First-principles data

Task: estimate the r2SCAN-D4//ωB97X-D3(BJ) result for the gas-phase dissociation WSCl2 → WCl2 + S (remark: not checked against measurements; a ground state's spin is unsure).
Answer: bond strength (BDE, 0 K) 5.74 eV